At the rev-vdW-DF2 level, the Al-terminated NiAl(100) slab with N substituted at one Al site 2.9 Å below the surface (N relaxes off the site) (remark: run without spin, though it may be magnetic; a host atom moved far off its site; metastable, as a structure with a displaced host atom lies lower) shows a vertical position of N above the clean surface's outermost atoms of -2.51 angstrom, a N displacement from the ideal lattice site of 1.98 angstrom, a distance from the nitrogen atom to its nearest aluminum neighbor of 1.94 angstrom, a distance from the nitrogen atom to its nearest nickel neighbor of 1.96 angstrom, a N Bader charge of -2.09 e and a largest shift in a host atom's position of 1.40 angstrom. At the rev-vdW-DF2 level, substitutional N at the Si site 0.4 Å below the Sc-terminated ScSi(010) surface (axes c < a < b, N relaxes off the site) (remark: run without spin, though it may be magnetic; a host atom moved far off its site) shows a vertical position of N above the clean surface's outermost atoms of 0.78 angstrom, a N displacement from the ideal lattice site of 1.47 angstrom, a distance from the nitrogen atom to its nearest scandium neighbor of 1.99 angstrom, a N Bader charge of -1.63 e and a largest shift in a host atom's position of 1.46 angstrom. According to rev-vdW-DF2, Si/Ti-terminated C54-TiSi2(131) with one Ti atom at 0.6 Å depth replaced by N (axes a < b < c, N relaxes off the site) (remark: metastable, as the impurity lies lower away from the site) has a vertical position of N above the clean surface's outermost atoms of -0.02 angstrom, a N displacement from the ideal lattice site of 1.61 angstrom, a distance from the nitrogen atom to its nearest silicon neighbor of 1.71 angstrom, a N Bader charge of -1.96 e and a largest shift in a host atom's position of 0.49 angstrom. According to rev-vdW-DF2, the N_Rh defect 1.2 Å below the Rh(110) surface (N relaxes off the site) (remark: metastable, as a structure with a displaced host atom lies lower) has a vertical position of N above the clean surface's outermost atoms of 0.34 angstrom, a N displacement from the ideal lattice site of 1.60 angstrom, a distance from the nitrogen atom to its nearest rhodium neighbor of 1.89 angstrom, a N Bader charge of -0.69 e and a largest shift in a host atom's position of 0.62 angstrom. At the rev-vdW-DF2 level, N at a subsurface interstitial site of Si-terminated tetragonal WSi2(112) (1.2 N atoms/nm², most stable site 2.15 to 4.3 Å deep) shows a vertical position of N above the clean surface's outermost atoms of -3.49 angstrom, a distance from the nitrogen atom to its nearest silicon neighbor of 1.77 angstrom, a distance from the nitrogen atom to its nearest tungsten neighbor of 1.99 angstrom and a N Bader charge of -1.99 e. According to rev-vdW-DF2, subsurface interstitial N under the Ru(10-10) surface (1.4 N atoms/nm², most stable site 2.15 to 4.3 Å deep) has a vertical position of N above the clean surface's outermost atoms of -3.76 angstrom, a distance from the nitrogen atom to its nearest ruthenium neighbor of 1.99 angstrom and a N Bader charge of -1.03 e. According to rev-vdW-DF2, N in place of one Si atom 0.7 Å below the Si/Ti-terminated TiSi(210) surface (axes b < c < a, N relaxes off the site) has a vertical position of N above the clean surface's outermost atoms of -0.87 angstrom, a N displacement from the ideal lattice site of 0.96 angstrom, a distance from the nitrogen atom to its nearest titanium neighbor of 1.86 angstrom, a N Bader charge of -1.50 e and a largest shift in a host atom's position of 0.50 angstrom. At the rev-vdW-DF2 level, substitutional N at the Ru site 4.3 Å below the Al-terminated RuAl(100) surface (N relaxes off the site) shows a vertical position of N above the clean surface's outermost atoms of -2.74 angstrom, a N displacement from the ideal lattice site of 2.17 angstrom, a distance from the nitrogen atom to its nearest aluminum neighbor of 1.81 angstrom, a distance from the nitrogen atom to its nearest ruthenium neighbor of 2.10 angstrom, a N Bader charge of -1.65 e and a largest shift in a host atom's position of 0.32 angstrom. At the rev-vdW-DF2 level, the transition state for diffusion of N into the Al-terminated θ-CuAl2(001) surface (the most weakly bound atom of an adsorbed layer of 9.6 N atoms/nm² (7 per cell), with the others left on the surface, between its most stable site up to 2.15 Å deep and that 2.15 to 4.3 Å deep) (remark: the layer reconstructs the surface, and other reconstructions may be lower; a whole plane shifted sideways, so it may depend on the slab's size; the saddle leads to a state with another adatom moved) shows a vertical position of N above the clean surface's outermost atoms of -0.78 angstrom, a distance from the nitrogen atom to its nearest aluminum neighbor of 1.83 angstrom, a distance from the nitrogen atom to its nearest copper neighbor of 2.25 angstrom, a r(N···N) to the closest other N in the layer of 2.71 angstrom and a N Bader charge of -2.11 e.